First-principles data

Zr3N2Cl2 (P6_3/mmc); r2SCAN meta-GGA; formation energy from the elements: -1.89 eV per atom
VGaSiO5 (Pnma); r2SCAN meta-GGA; formation energy from the elements: -2.60 eV per atom
Cs-Au-Ga compound Cs2AuGa7 (R-3m); r2SCAN+rVV10; formation energy from the elements: -0.13 eV per atom
K-Ba-Bi compound KBaBi (P6_3/mmc); r2SCAN+rVV10; formation energy from the elements: -0.94 eV per atom
strontium beryllium oxide SrBe3O4 (P-62c); HSEsol; formation energy from the elements: -2.93 eV per atom
ZnTl2B2O5 (C2/c); r2SCAN meta-GGA; formation energy from the elements: -1.86 eV per atom
thallium tungsten oxide Tl2WO4 (C2); r2SCAN meta-GGA; formation energy from the elements: -1.76 eV per atom [experiment: Tl2WO4 (phase not stated): formation enthalpy -1159 kJ/mol (298 K)]
Ba8O(O2)7 (I4mm); r2SCAN meta-GGA; formation energy from the elements: -2.14 eV per atom
Rb3B3O7 (P-1); HSE06 hybrid DFT; formation energy from the elements: -2.06 eV per atom
Ti2Tc2O11 (R-3m); r2SCAN+rVV10; formation energy from the elements: -2.19 eV per atom
nickel ruthenium aluminum telluride Ni4RuAlTe2 (I4/mmm); r2SCAN meta-GGA; formation energy from the elements: -0.27 eV per atom
In2O3 (R-3); HSE06 hybrid DFT; formation energy from the elements: -1.59 eV per atom [experiment: In2O3 (Ia-3): formation enthalpy -920 kJ/mol, or -1.9 eV/atom (298 K)]
gadolinium ruthenium silicide GdRu2Si2 (I4/mmm); r2SCAN meta-GGA; formation energy from the elements: -0.94 eV per atom
ordered In0.25Al0.75N (I-42m); r2SCAN meta-GGA; formation energy from the elements: -1.19 eV per atom
Mg2TcB6F24 (R-3); r2SCAN+rVV10; formation energy from the elements: -3.09 eV per atom
molybdenum zinc silicide Mo3ZnSi5 (P3_221); r2SCAN meta-GGA; formation energy from the elements: -0.35 eV per atom
barium bismuth indium sulfide Ba2BiInS5 (Cmc2_1); r2SCAN+rVV10; formation energy from the elements: -1.52 eV per atom
Ni8OSe15 (P1); HSEsol; formation energy from the elements: -0.52 eV per atom
HfSeS (F-43m); r2SCAN+rVV10; formation energy from the elements: -1.66 eV per atom
TiSc10Bi11AcPbO36 (P1); r2SCAN meta-GGA; formation energy from the elements: -2.53 eV per atom
magnesium gallium aluminum oxide MgGaAlO4 (Imma); r2SCAN meta-GGA; formation energy from the elements: -2.81 eV per atom
Bi2O2S (I4/mmm); r2SCAN+rVV10; formation energy from the elements: -1.11 eV per atom
Y4Hf5N10 (P2/m); r2SCAN meta-GGA; formation energy from the elements: -1.92 eV per atom
Ta2HfN2Se2 (P-3m1); r2SCAN meta-GGA; formation energy from the elements: -1.32 eV per atom
ordered Ba0.5Sr1.5MnTiO6 (P6_3/mmc); r2SCAN meta-GGA; formation energy from the elements: -3.04 eV per atom
Cu2HfI6 (P21/c); r2SCAN+rVV10; formation energy from the elements: -0.65 eV per atom
Fe-Pd-Pt-Cu compound FePd5Pt4Cu2 (P4/mmm); r2SCAN meta-GGA; formation energy from the elements: -0.15 eV per atom
InMgAsTe (Pmn2_1); r2SCANh; formation energy from the elements: -0.71 eV per atom
monoclinic HfO2 (P21/c), no spin; r2SCAN meta-GGA; formation energy from the elements: -3.80 eV per atom [experiment: HfO2 (monoclinic, P21/c): formation enthalpy -1145 kJ/mol, or -3.956 eV/atom]
potassium iridium oxide K24Ir8O33 (Fmm2); r2SCAN meta-GGA; formation energy from the elements: -1.37 eV per atom
orthorhombic perovskite AlScO3; r2SCAN meta-GGA; formation energy from the elements: -3.57 eV per atom
CuZnBeGaS4 (P2221); r2SCAN+rVV10; formation energy from the elements: -0.90 eV per atom